the reaction AlH(CH3)2* → Al(CH3)2* + H* on Al-terminated RuAl(100) precovered with 16.7 O per nm², 1.07 nm² cell by rev-vdW-DF2 (remark: this method missed its lab check on clean surfaces' barriers; the layer has a lower arrangement that the search missed; the surface itself rearranges; the layer rearranges into a lower form than its reference; only an estimate, as no saddle converged) → TS energy vs. gas-phase reactant -2.02 eV
Ca-doped polar orthorhombic Hf₀.₅Zr₀.₅O₂ (Pca2₁) with Ca on 6.25% of cation sites and charge-compensating vacancies on 3.12% of O sites, (111) film at +2% biaxial strain, one quasi-random Hf15Zr15Ca2O62 cell, uniform polarization reversal with oxygen crossing the cation planes, through Pbcm by r2SCAN (remark: not checked against measurements) → transition-state energy for polarization switching, relative to the initial polar state 156.9 meV per formula unit, energy of the switched state referenced to the as-built state, dopants staying on the same sites -0.7 meV per formula unit, Ps = ΔP/2 along the c axis 68.5 μC/cm²
α-aluminium oxide, La-for-Al substitution next to a Ge-for-Al substitution, charge 0, spin 1/2, about C1 symmetry by DD-PBE0 on HSE06 geometries (remark: this charge is never the stable one) → integrated spin density summed over all Al sites 0.01 electrons, integrated spin density summed over all Ge sites 0.41 electrons, integrated spin density summed over all La sites 0.00 electrons, integrated spin density summed over all O sites 0.58 electrons
SnO₂:I (P42/mnm, 3.12% of the O sublattice, [I] = 1.7×10²¹ cm⁻³), periodic array of neutral dopants, at the undoped r2SCAN lattice, site symmetry m, no spin-orbit coupling by TASK on r²SCAN geometries (remark: the same calculation in HSE06 missed its lab check; the host is distorted throughout the cell; another form is close in energy, and other methods may prefer it) → calculated change in Eg with doping (host-like valence edge to host-like conduction edge) 0.187 eV
NO adsorbed on the Al/Cu-terminated (001) surface of η2-CuAl, indexed with b < c < a by detailed balance with unit sticking on RPBE//rev-vdW-DF2 (remark: the same calculation in rev-vdW-DF2 missed its lab check on binding energies) → log10(k_des/s⁻¹) at 200 °C -1.6, log10(k_des/s⁻¹) at 300 °C 1.6, log10(k_des/s⁻¹) at 400 °C 3.9
Ti₂CN in I4₁/amd, vanadium hopping between interstitial positions, an ordered alloy by optB86b-vdW on r²SCAN geometries (remark: not checked against measurements) → energy barrier for migration parallel to [100] 0.67 eV, migration barrier in all three dimensions 0.97 eV, formation energy of the highest transition state for V migration, referenced to bulk V 7.84 eV
Ni(CH2CHCH2)(CH2CHCH) adsorbed on Al-terminated NiAl(100) by rev-vdW-DF2 → shortest Ni–Al bond length between adsorbate and surface 2.31 Å, minimum Ni-Ni bond length between adsorbate and surface 2.70 Å, shortest C–Al bond length between adsorbate and surface 1.99 Å, max. C-C bond length (adsorbate) 1.55 Å, maximum Ni-C bond length within the adsorbate 2.29 Å
wet-etch step in which aqueous HF₂⁻ breaks the Ge-O bond of the SiGe oxide model Ge(OH)₃-OSiH₃, 4 further explicit waters, etchant at 1 mol/L, associative path by ωB97M-V/SMD//B3LYP-D4 (remark: this method missed its lab check) → activation free energy at 25 °C (largest rise from the reactants or any earlier minimum) 35.9 kJ/mol, log10 of the Eyring rate constant per bond (s⁻¹) at 25 °C and 1 M etchant 6.5, log10 k_Eyring (second order, per bond, k in L mol⁻¹ s⁻¹, dilute limit, 25 °C) 6.5
m-zirconium oxide, Ir-for-Zr substitution, net spin 0 μB at charge -1 and 1 μB at charge -2 by DD-r²SCAN (remark: a lower electronic state was found; one charge is never the lowest (negative U); the host also self-traps holes; such values missed their lab check) → Eem^vert (h⁺ capture, initial q = -2) 1.62 eV
gallium zinc oxide (amorphous, 1 Ga per 1 Zn), O atom (bonded to 2 Ga and 1 Zn; 3.16 Å from the defect) at interstitial H (charge -1; as a hydroxyl; nearest metals Zn at 2.4 Å, Zn at 2.5 Å, Ga at 2.6 Å, Ga at 2.8 Å and Zn at 3.0 Å) by r2SCAN (remark: such values missed their lab check; a learned potential made the glass; metals trap two of the electrons; includes a lasting rearrangement of the glass) → oxygen-17 quadrupolar coupling C_Q 4.85 MHz, EFG tensor asymmetry 0.78
gaseous Al(NH2), name: amidoaluminium by G0W0@ωB97X-D3(BJ)//ωB97X-D3(BJ) (remark: not checked against measurements) → IE of occupied level 2, numbered from the top with degenerate levels merged 9.9 eV, IE of occupied level 3, numbered from the top with degenerate levels merged 14.7 eV, IE of occupied level 4, numbered from the top with degenerate levels merged 16.2 eV, IE of occupied level 5, numbered from the top with degenerate levels merged 26.0 eV
aqueous cleavage of the Ge-Ge bond of GeH2-Ge on an edge of a ten-atom cage cut from germanium and capped with H, as on a (100) face (a cluster model of germanium) by water, 3 further explicit waters, in pure water, direct path with no adduct by ωB97M-V/SMD//B3LYP-D4 (remark: this method missed its lab check; the change with temperature is unreliable; rough, as its top isn't a saddle; ωB97M-V's barriers for Ge and SiGe are far above those from measured etch rates) → activation free energy at 80 °C (largest rise from the reactants or any earlier minimum) 173.0 kJ/mol, log10 of the Eyring rate constant per bond (s⁻¹) in pure water at 80 °C -12.7, activation free energy at 160 °C (largest rise from the reactants or any earlier minimum) 185.4 kJ/mol, log10 of the Eyring rate constant per bond (s⁻¹) in pure water at 160 °C -9.4
Au located at the Σ5 (001) twist grain boundary of bcc Mo, one solute atom per 0.99 nm² by r2SCAN (remark: this method missed its lab check) → ΔE_seg for the most stable segregation site, bulk Mo substitutional reference (negative = attractive) -1.24 eV
precursor complex in the gas-phase ligand metathesis of SiCl₂(CH₃)₂ with Al(CH₃)₃ giving SiCl(CH₃)₃ and Al(CH₃)₂Cl, singlet by r²SCAN-D4//ωB97X-D3(BJ) (remark: not checked against measurements) → enthalpy at 298 K with respect to the infinitely separated reactants -29.9 kJ/mol
indium zinc oxide (amorphous, 1 In per 2 Zn), Zn atom (bonded to 4 O; 3.47 Å from the defect) at an O vacancy with one H 2.4 Å away (charge -1; as H on metal; the missing O was bonded to 2 In and 2 Zn; the metals nearest to the vacant site are In at 1.8 Å, Zn at 2.2 Å, In at 2.4 Å, Zn at 2.4 Å and Zn at 3.5 Å) by r2SCAN (remark: such values missed their lab check; a learned potential made the glass; it may ionize in a larger cell; metals trap two of the electrons, and in HSE06 such forms are almost never as stable as charge +1) → C_Q(⁶⁷Zn) -22.2 MHz, EFG tensor asymmetry 0.70
Mn atom inserted into amorphous HfO₂, charge +2, mean over cells by r2SCAN (remark: a learned potential made the glass) → Bader charge of Mn in the initial state of the migration 1.47 e, M_tot at the migration IS 5 μ_B, shortest interatomic distance to Mn in the initial state of migration 1.97 Å, glass strain energy at the initial minimum of the migration path 1.81 eV
OH-terminated amorphous SiO₂ (4.1 OH nm⁻²), band of the C-C stretch of CH3 bonded to C (the lower in wavenumber of 2 such; 2 modes per cell) at the reacting site after the step O-H* + SiMe3(NEt2) → O-SiMe2(NEt2)* + CH4, 1.5 nm² cell by PBEsol (remark: one small patch, and a learned potential made the glass; the product may have lower forms) → mean length of the bonds involved in the stretch 1.520 Å
clean monoclinic HfO₂(1̄11) slab, C atom (in C3H8N; bonded to 3 H and N) of the adsorbed product of the step Hf(NEtMe)4 → Hf(NEtMe)3* + NEtMe*, coverage 0.76 per nm² by HSE06 ΔSCF on r²SCAN+rVV10 geometries (remark: not checked against measurements; the product may have lower forms) → carbon 1s core-electron binding-energy shift relative to C bonded to 3 H and N in gaseous Hf(NEtMe)4, averaged over 4 such atoms -0.72 eV
near-interface H interstitial at SiO₂ on GaN(11̄00), 0.9 Å into the amorphous SiO2 from interface 2, bonded to 1 O at charge +1, bonded to 1 Si at charge -1 by TASK (remark: one site in one model; its depth differs with its charge; the same calculation in HSE06 missed its lab check) → defect transition level (+1/-1) above EV of GaN 2.30 eV
ZrSSe/PtSe₂ van der Waals bilayer in AbC AbC stacking, upper ZrSSe layer with S facing PtSe₂, Se facing vacuum and Zr in between, sites lettered from the bottom, anions in capitals, strained to a common lattice by optB86b-vdW (remark: not checked against measurements) → calculated E_gap 0.4 eV
AlClI2 adsorbed on Al-terminated Ni2Al3(10-11) by detailed balance with unit sticking on RPBE//rev-vdW-DF2 (remark: the same calculation in rev-vdW-DF2 missed its lab check on binding energies) → log10(k_des/s⁻¹) at 200 °C -2.9, log10(k_des/s⁻¹) at 300 °C 0.5, log10(k_des/s⁻¹) at 400 °C 2.9
the aqueous equilibrium [Mn(H2O)6]³⁺ + HPO4²⁻ ⇌ [Mn(H2PO4)(OH)(H2O)4]⁺ + H2O, ligand, in any protonation state: phosphate by r²SCAN-D4/SMD//B3LYP-D4 with no outer waters (remark: the same calculation in ωB97M-V/SMD missed its lab check; the method's mean absolute error on like measurements is 10.1 log units) → log10 of the association constant at 25 °C 36.2
α-quartz GeO2 in P3121, Hf on Ge's site next to interstitial H, charge 0, spin 1/2, about C1 symmetry, nucleus: Ge with 4 O at 1.76 to 2.18 Å, with the most spin by HSE06 (remark: this charge is never the stable one) → CQ(⁷³Ge) 25.0 MHz, asymmetry parameter of the electric-field-gradient (EFG) tensor 0.59, net spin within the atom's Voronoi cell 0.430 electrons, spin-up minus spin-down s occupation in the atom's PAW sphere 0.157 electrons, local p-channel spin population (PAW-sphere projection) 0.123 electrons, d-projected spin magnetization within the atom's PAW sphere 0.012 electrons
Cl loss from SiH₂Cl₂* to give SiH₂Cl* and Cl* on the Si-terminated (101̄2) facet of TaSi₂ already carrying 7.9 Br adatoms per nm², 1.53 nm² cell by harmonic transition-state theory on rev-vdW-DF2 (remark: this method missed its lab check on clean surfaces' barriers; the surface itself rearranges; an adsorbed state may be short-lived; it may split as it lands; the layer has a lower arrangement that the search missed; the layer rearranges into a higher form than its reference, and a lower one may exist; may include a further rebuilding of the surface; only an estimate, as no saddle converged) → log10 of the forward rate constant in s⁻¹ at 200 °C -13.2, log10 of the forward rate constant in s⁻¹ at 300 °C -9.1, log10 of the forward rate constant in s⁻¹ at 400 °C -6.2
reconstructed, unterminated β-Si₃N₄(0001) slab, one impact of a neutral 5 eV Cl atom, incident along the normal, aimed at a point 0.1 Å from the highest Si atom, on a line that passes 0.10 Å from Si 0.6 Å below the top and 1.66 Å from N at the top, slab at 0 K, depths below the host's highest atom, negative above it by r²SCAN molecular dynamics (remark: one trajectory, not a mean) → substrate kinetic energy Ek at 119 fs 2.66 eV, substrate kinetic energy Ek at 161.2 fs 2.38 eV, substrate kinetic energy Ek at 203.3 fs 1.76 eV, substrate kinetic energy Ek at 245.4 fs 1.75 eV
CCHCHCC/Ir(100) adsorption system by rev-vdW-DF2 (remark: this method missed its lab check) → E_form using CH₄ gas and H₂ gas as references 4.91 eV
InAlP2 in P-4m2, Ti on Al's site by HSE06 (remark: this method missed its lab check on levels) → ZPL energy for electron capture by the +1 charge state 1.61 eV, lattice relaxation energy for electron capture by the +1 charge state 0.20 eV, average phonon energy for electron capture in charge state +1 41 meV, HR factor S, lower limit (e⁻ capture, charge state +1) 5.0, classical barrier for electron capture by multiphonon emission at a center of charge +1 2.41 eV, PL band maximum ħω_max for radiative capture of a CBM electron in charge state +1 1.40 eV
initially bare Ru(0001), then modified (added O: 5.3 per nm²), recoil ejection of Ru from the surface, kick along the outward normal to the Ru atom, which has 9 Ru-Ru and 2 Ru-O bonds to the surface and lies 1.21 Å below the highest atom, 0.76 nm² cell at 0 K by r2SCAN (remark: this method missed its lab check on differences between elements' cohesive energies) → unrelaxed removal energy of neutral Ru (all atoms fixed) 8.72 eV
breakdown of Rh(CH₂CHCH₂)₃* into Rh(CH₂CHCH₂)₂* and CH₂CHCH₂* on an Rh(111) surface carrying a preadsorbed H layer of 5.1 atoms per nm², 1.57 nm² cell by RPBE//rev-vdW-DF2 (remark: DFT didn't follow the whole path) → TS energy vs. gas-phase reactant 0.29 eV
substitutional Zn on an Hf site near the amorphous HfO₂/amorphous InGaZnO₄ interface, 2.6 Å into the amorphous HfO2 from interface 2, at a site bonded to 6 O by TASK (remark: one site in one model; one charge is only metastable; includes a wider rearrangement of the stack; involves a charge at which the stack's own anions bond to each other; not converged with the cell's size; the same calculation in HSE06 missed its lab check) → thermodynamic charge-state transition energy (+2/+1) measured from the valence band top of amorphous InGaZnO₄ -0.85 eV
Cu at the coincidence interface of Ir(111) with bcc Ta(110), one solute atom per 0.77 nm², matched at 6:5 surface cells, rotated by 19.5°, Ta strained by 0.8% and -1.3% by r2SCAN (remark: this method missed its lab check; an idealized interface, with no sites tried inside the Ta; the conductor would break within itself first) → effect of solute on work of separation, per solute atom, Rice-Wang (positive = cohesion-enhancing, negative = embrittling), Ta-side fracture surface carrying the solute -0.24 eV, ΔW_sep (solute on the Ta fracture surface) -0.05 J m-2
F at the grain boundary of a Σ3 (112)[11̄0] symmetric tilt bicrystal of fcc Al, substituting for Al, 2.56 solute atoms per nm² by r²SCAN + Landauer transport (remark: this method missed its lab check on pure metals' clean boundaries; may not be converged) → solute-induced increase in specific grain boundary resistance 0.165 fΩ m², RA 0.503 fΩ m², mean electron reflectivity 41.6 %, specific Landauer conductance (per unit area) 0.8262 ×10¹⁵ S/m²